Computed values

- tetragonal ordered Hf₀.₅Zr₀.₅O₂ in I4₁/a: r²SCAN (remark: doubtful) hole mass (harmonic mean over directions) 1.599 m_e
- Co3NiSi8 in Pm-3m: r2SCAN+rVV10 volume 12.5 Å³ per atom
- orthorhombic ZnAl₂P₂I₂ in Fmm2, C2 atomic arrangement with 100% mixed pairs: PET-MAD-S 1.6 (machine-learned potential) volume 28.2 Å³ per atom
- AlB7N8 in Cm, at 2 GPa: PBE+D3(BJ) volume 9.1 Å³ per atom